Calculated properties

Formula	Space group	Theory	Calculated direct band gap [eV]
In4GaP4As	Cm	GLLB-SC	1.163